monoclinic HfO2 [P21/c], Nb on Hf's site next to interstitial N, charge -1, spin 1/2, about C1 symmetry, nucleus: Hf with 7 O at 2.02 to 2.28 Å, 3.28 Å from the atom with the most spin | DFT-HSE06 (remark: hardly checked against measurements for such a metal; this charge is never the stable one; the isotropic part lacks core polarization) | isotropic ¹⁷⁷Hf hyperfine coupling a: 7.10 MHz | axial ¹⁷⁷Hf hyperfine coupling b (A∥ = a + 2b): 0.25 MHz